Simulation summary

Interstitial C in wurtzite AlN (P63mc) (charge +4, C3v symmetry) was studied in RPBE at r2SCAN's lattice, where its average C–N bond length over 3 bonds to the defect C equals 1.394 Å.
Within PBEsol at r2SCAN's lattice, a carbon atom occupying a silicon lattice site next to an oxygen atom occupying a nitrogen lattice site in β-silicon nitride (Cs geometry, charge q = +1) is found to have an average C–N bond length over 3 bonds to the defect C of 1.392 Å and an average O–Si bond length over 2 bonds to the defect O of 1.651 Å.
Within RPBE, a carbon atom occupying a boron lattice site in h-boron nitride (P6_3/mmc) (at the measured lattice, charge +1, D3h symmetry) is found to have an average C–N bond length over 3 bonds to the defect C of 1.374 Å.